r2SCAN meta-GGA gives Y2Pd2O7 (Fd-3m) a mean Bader charge on yttrium atoms of 2.27 e, a mean Bader charge on palladium atoms of 1.53 e and a mean Bader charge on oxygen atoms of -1.08 e.
r2SCAN meta-GGA gives Na3Sc2PuSe6 (C2/m) a mean Bader charge on sodium atoms of 0.86 e, a mean Bader charge on scandium atoms of 1.82 e, a mean Bader charge on plutonium atoms of 1.73 e and a mean Bader charge on selenium atoms of -1.33 e.